At the LAK on r2SCAN geometries level, an O atom (neighbours Zn at 1.91 Å (which has 4 O), Zn at 1.93 Å (4 O), In at 2.08 Å (4 O); 2.58 Å from the defect) at an O vacancy holding two H (charge 0; as two H on metals; the missing O was bonded to 3 In and 1 Zn; nearest metals In at 1.7 Å, Zn at 2.3 Å, In at 2.4 Å, In at 2.7 Å and In at 3.6 Å) in a-In-Zn-O (cation ratio In:Zn = 1:3) (remark: such values missed their lab check; a learned potential made the glass; the sign means little, as η is near 1) shows a ¹⁷O quadrupolar coupling constant C_Q of 4.88 MHz and a quadrupolar asymmetry parameter ηQ of 0.87.
According to DFT-r2SCAN, cubic zinc-blende ZnO with 16.7% of the cations substituted by Li and 16.7% by Al (stress-free, Zn₃₂Li₈Al₈O₄₈ SQS supercell, one configuration) (remark: the same calculation in HSE06 missed its lab check) has a calculated energy band gap (counting any defect levels) of 1.8 eV.
At the ωB97M-V//ωB97X-D3(BJ) level, the formation of RhCl₂ and GeH₃Cl from RhCl₃ and GeH₃ via gas-phase abstraction (remark: this method missed its lab check on activation energies; a ground state's spin is unsure) shows a transition-state enthalpy at 298 K relative to the separated reactants, doublet path, step 1 of 2 of -227.1 kJ/mol.
At the PBEsol on r2SCAN geometries level, Na on Ta's site in amorphous Ru37Ta37N26 (mean over sites) (remark: not checked against measurements; a learned potential made the glass; only 1 site gave a value; sites were chosen for an easy hop of the host's atom) shows a vacancy binding energy, Eb, with a neighbouring Ta vacancy (positive if attractive) of -0.15 eV and an Ea(vacancy hop) − Ea(Ta self-hop), from barrier difference minus vacancy binding of -0.71 eV.
At the r2SCAN+rVV10 level, the reaction N-H* + AlMe3 → N-AlMe2* + CH4 (first ligand exchange) on aminated monoclinic HfO2(001), with 3.8 bridging NH2 and 3.8 bridging OH per nm² (in-plane supercell area of 1.06 nm²) shows a calculated initial band gap Eg of the thin slab with its surface states of 4.23 eV, a calculated thin-slab Eg at the TS including surface states of 3.44 eV and a calculated thin-slab band gap including surface states after the reaction and removal of any gaseous product of 3.65 eV.
At the ωB97M-V//r2SCAN+rVV10 level, Zr(NMe2)4 adsorbed on bare GaN(10-10) (coverage 0.55 × 10¹⁴ cm⁻², molecular state) (remark: not checked against measurements; partly dissociated, with a bond stretched by over 18%) shows an adsorption energy (negative if bound) of -5.26 eV.
According to BEEF-vdW on rev-vdW-DF2 geometries, an ordered monolayer of C6H6O (R-OH → RO* + ½ H2, R = phenyl) on (0001) face of bare ruthenium (areal density 3.17 nm⁻², 1-molecule supercell) (remark: not checked against measurements; a ring has leant over, and binds through its carbons) has a ΔE_rxn per molecule (vs uncoated surface + gas, negative if favourable) of -0.42 eV.
According to RPBE//r2SCAN+rVV10, the reaction Ni(NH3)* + NH3(g) → Ni(NH3)2* at a top Ni atom (originally bonded to 5 F) on NiF2(110) (1.20 nm² cell) (remark: not checked against measurements) has a reaction energy of the ligand uptake step of 0.01 eV.
At the DFT-HSE06 level, the (V_O–Be_Ga) defect complex in monoclinic Ga₂O₃ (Ga site: 4-fold O coordination, mean distance 1.84 Å, O site: 3-fold Ga coordination, mean distance 1.91 Å, net moment 1 μB (q = 0) and 0 μB (q = -1), metastable geometry for q = -1) (remark: one charge is never the lowest (negative U)) shows an offset ΔQ of the potential energy curve minima for charge states 0 and -1 of 5.56 amu^½ Å and a largest atomic displacement between the 0 and -1 charge states of 0.45 Å.
According to DD-r2SCAN, the point defect La_Al in α-Al₂O₃ (net spin moment: 1 μB for charge +1, 0 μB for charge 0) (remark: such values missed their lab check) has an E(q = +1, Req of q = 0) − E(q = +1, Req of q = +1) of 1.31 eV, a mean number of phonons emitted (Huang–Rhys factor) on relaxing in charge state +1 from the charge 0 geometry of 24, a ħΩ (charge +1, +1/0 configuration coordinate) of 46 meV, an E(q = 0, Req of q = +1) − E(q = 0, Req of q = 0) of 1.94 eV, a mean number of phonons emitted (Huang–Rhys factor) on relaxing in charge state 0 from the charge +1 geometry of 32 and a ħΩ (charge 0, +1/0 configuration coordinate) of 54 meV.
At the BEEF-vdW on rescaled rev-vdW-DF2 geometries level, outward migration of boron at the Si-terminated (112) face of tetragonal WSi₂ (boron at 1.2 atoms/nm², resurfacing from the most favorable site at most 2.15 Å deep to the most favorable surface site) (remark: not checked against measurements) shows an overall ΔE‡ (no ZPE correction) of 0.81 eV.
At the RPBE//rev-vdW-DF2 level, the reaction Rh(MeCp)(chd)* → Rh(MeCp)* + chd* on Rh(111) precovered with 1.3 (MeCp) per nm² (1.57 nm² cell, chd: 1,3-cyclohexadiene) (remark: the barrier may be too high, as the path starts above the reactants' lowest state; the saddle is mainly another motion than the bond's breaking; the clean surface's value is doubtful) shows a difference in gas-referenced transition-state energy between the covered and clean surfaces (covered − clean) of 0.86 eV.
At the DFT-HSE06 level, the point defect Tiᵢ in tetragonal GeO₂ (remark: a lower state may be missing; less sure for a partly filled d or f shell; the host's gap may be too narrow; this method missed its lab check) shows a (2+/4+) defect level above the top of the valence band of 2.34 eV and a (2+/4+) defect level below the bottom of the conduction band of 1.43 eV.
According to HSE06 ΔSCF on r2SCAN+rVV10 geometries, a C atom (in CHFeO2; bonded to H and 2 O) of the adsorbed product of the step O-Fe(C5H5)* + HCOOH → O-Fe(O2CH)* + CpH (earlier: FeCp2 binds at O-H and loses Cp as CpH) on α-cristobalite SiO₂(101) surface with 4.9 single silanol groups per nm² (surface coverage 0.61 nm⁻²) (remark: its lab check passed, but had no case like this; the product may have lower forms; less sure, as electrons probably drifted into a level that the hole pulls down) has a binding energy Eb of the carbon 1s level with respect to the vacuum level of the surface without adsorbates (calibrated to one measured line) of 294.73 eV.
At the B3LYP-D4/C-PCM level, the intermediate formed during Nb–O scission of the Nb₂O₅ model cluster NbO(OH)₂-ONbO(OH)₂ by aqueous H₃PO₄ (3 further explicit waters, etchant at 1 mol/L, a path on which the metal first binds the new group; at this point: with the bond whole and a new group other than water on the metal) shows a Nb(central)–O(leaving) bond length of 1.919 Å.
According to r2SCAN+rVV10, the band of the scissor of NH2 bonded to Ru and Si (one mode per cell) at the reacting site after the step Ru(chd)(CO)3 → Ru(chd)(CO)2* + CO (chd = 1,3-cyclohexadiene) on β-Si₃N₄(0001) covered with NH₂ (6.0 nm⁻²) and NH (6.0 nm⁻²) (in-plane cell area of 1.5 nm²) (remark: not checked against measurements; the product may have lower forms) has an out-of-plane IR intensity per cell of 2.9 km/mol.